DFT results

r2SCAN with HSE06 band edges gives crystalline Cu3Pd deposited on a-Al2O3, interfacial oxygen 7 nm⁻² (remark: a learned potential made the glass; doubtful) a hole barrier of 1.975 eV.
r2SCAN+rVV10 with dielectric-dependent hybrid r2SCAN band edges gives AlInAs2(112) [zincblende (110)] covered by CuAlTe2(110), lattice match 2 (remark: not checked against measurements) a valence offset (film less substrate) of 0.25 eV and a conduction offset (film less substrate) of 0.89 eV.
r2SCAN with hybrid band edges predicts that amorphous Hf0.9La0.1O1.95 on GaN (remark: a learned potential made the glass) has a hole barrier of 1.165 eV.
r2SCAN+rVV10 with HSE06 band edges predicts that Ca4Al6O13(100) covered by ZnCl2(010) has a valence offset (film less substrate) of -1.17 eV and a conduction offset (film less substrate) of -1.20 eV.
r²SCAN gives boron impurity on the Si site at the Si(001)/SiO2 interface, structural model including a dimer (1.69×10¹⁴ per cm²) (remark: an idealized interface; this method failed its lab check) a segregation energy (from the interior of Si) of -0.21 eV.
r²SCAN predicts that a ScPd2Ga contact to SiGe(110) has an interface energy of 0.49 J/m².
r2SCAN with hybrid band edges gives an a-Sr0.7Sc0.3O1.15 gate dielectric on 4H-SiC (remark: a learned potential made the glass; this method failed a lab check: barrier for electrons) an electron barrier of -0.223 eV.
r2SCAN with hybrid band edges gives amorphous Al0.8Ta0.2O1.46N0.16 on GaN (remark: a learned potential made the glass; this method failed a lab check: barrier for electrons) an electron barrier of 2.193 eV.
r2SCAN+rVV10 with HSE06 band edges predicts that KBrO3(11-20) covered by Ta3N5(001) has a valence offset (film less substrate) of 1.83 eV and a conduction offset (film less substrate) of -0.72 eV.
r2SCAN with hybrid band edges gives an a-Ti0.6Ta0.4O2.2 gate dielectric on GaN (remark: a learned potential made the glass) a hole barrier of 0.989 eV.
r2SCAN+rVV10 predicts that the CdZnTe2(112) [zincblende (110)]/CdSnAs2(110) interface, lattice match 2 has a work of separation of 1.01 J/m², a shortest distance across of 2.41 Å and an interface dipole of 0.02 eV.
r2SCAN+rVV10 gives the scheelite-structured CaMoO4(112)–Sn(100) interface (remark: this method failed a lab check: a work of adhesion's change between two substrates) a work of separation of 0.38 J/m², a work of adhesion (at most twice the metal's surface energy) of 0.38 J/m² and a contact angle of 111 degrees.
r2SCAN+rVV10 with HSE06 band edges predicts that NiGe(001)/Te2O5(001) (remark: this method failed a lab check: a barrier's change between two metals on one substrate) has an electron barrier of 0.58 eV and a hole barrier of 2.76 eV.
r2SCAN with HSE06 band edges gives a ZrSi contact to ZnTe(001) (remark: this method failed a lab check: a barrier's change between two contacts on one III–V crystal; this method failed a lab check: a barrier's change between two nitrides or other such compounds on Si or Ge) an electron barrier of 1.34 eV and a hole barrier of 0.62 eV.
r2SCAN+rVV10 predicts that the ZnGeAs2(110)/AlInP2(112) [zincblende (110)] interface, lattice match 2 has a work of separation of 1.78 J/m², a shortest distance across of 2.33 Å and an interface dipole of 0.14 eV.
r2SCAN+rVV10 with HSE06 band edges predicts that Im-3m Cs(111) on P63/mmc BN(0001) (remark: this method failed a lab check: a barrier's change between two metals on one substrate) has an electron barrier of 0.32 eV and a hole barrier of 5.19 eV.
r2SCAN+rVV10 gives the HfRu(110)/TaSi2(10-10) interface a work of separation of 4.43 J/m², a shortest distance across of 2.36 Å and a contact potential of -0.09 eV.
r2SCAN+rVV10 gives AlSb(110) covered by CuInTe2(110) a valence offset (film less substrate) of 0.21 eV.
r2SCAN+rVV10 gives the WSi2(110)/Cs2S3(110) interface a shortest distance across of 2.38 Å and an interface dipole of 1.62 eV.
r2SCAN with HSE06 band edges predicts that a Pt2Si contact to β-Ga2O3(001) (remark: this method failed its lab check) has an electron barrier of 1.16 eV and a hole barrier of 3.03 eV.
dielectric-dependent PBE0 predicts that an a-Si0.6Nb0.4O1.6N0.4 gate dielectric on GaN (remark: a learned potential made the glass) has a calculated insulator gap of 5.195 eV.
r2SCAN+rVV10 with HSE06 band edges predicts that F-43m BN(110) on I-42m Cu2ZnGeS4(001) has a valence offset (film less substrate) of -3.32 eV and a conduction offset (film less substrate) of 0.81 eV.
r2SCAN with HSE06 band edges predicts that Sc3Si on amorphous ZrO2 (remark: a learned potential made the glass; doubtful) has a hole barrier of 4.333 eV.
r2SCAN+rVV10 with HSE06 band edges gives Sm2O2Te(101) covered by InS(010) (remark: 4f levels left out) a valence offset (film less substrate) of -1.58 eV and a conduction offset (film less substrate) of -1.72 eV.